a lone Sb ad-atom on Ag(100) was studied in r²SCAN+rVV10, where its nearest-neighbor Ag distance at the saddle point of the minimum-barrier hop equals 2.60 Å, its zTS − z_top(clean) for the lowest-barrier hop equals 1.95 Å, its Bader charge at the saddle point of the lowest-barrier hop equals 0.01 e and its magnitude of the adatom's Hirshfeld spin moment at the transition state of the lowest-barrier hop equals 0.00 μ_B.